| Crystal | Symmetry | Method | Result |
|---|---|---|---|
| CaSe₃Sn₂ | Immm | SG4 | hole effective mass mh* harmonically averaged over directions 0.137 m₀ |
| BRh₃Zr | Pm3̄m | HSE12s | theoretical energy band gap 0.0 eV |